First-principles data

According to DFT-r2SCAN, Fe₅Pd (#65) has a mean Bader charge (Fe) of 0.16 e and a mean Bader charge (Pd) of -0.81 e.

At the DFT-HSE06 level, AgCmS₂ (#14) shows a calculated band gap of 2.13 eV.

According to DFT-r2SCAN, Co₂GeAs (#14) has a mean interband ε2 from 800 to 2500 nm of 21.

At the DFT-r2SCAN level, Cu₂O(SeO₄) (#15) shows a nearest neighbours (Se–O) of 1.64 Å and a nearest neighbours (Cu–O) of 1.92 Å.

At the DFT-r2SCAN level, BaNiZn₂ (#63) shows a resistivity times mean free path along worst axis of 31.4 ×10⁻¹⁶ Ω m².

At the DFT-r2SCAN level, Gd₂Zr₂O₇ (#227) shows an electron density of states mass of 0.79 m_e, an effective density of conduction states at 300 K of 1.8e+19 per cm³, a distance to the next conduction band of its spin of 0.83 eV, a hole mass of 1.6 m_e, a hole density of states mass of 1.8 m_e and an effective density of valence states at 300 K of 6.3e+19 per cm³.

According to DFT-r2SCAN, VMn₂Co₅ (#139) has a net magnetic moment of 1.90 μB per atom.

According to r²SCAN+rVV10, C₁₄H₁₄BrNO₅ (#4) has a mean Bader basin volume (C) of 8.3 Å³, a mean Bader basin volume (H) of 6.0 Å³, a mean Bader basin volume (O) of 15.6 Å³, a mean Bader basin volume (N) of 6.6 Å³ and a mean Bader basin volume (Br) of 35.3 Å³.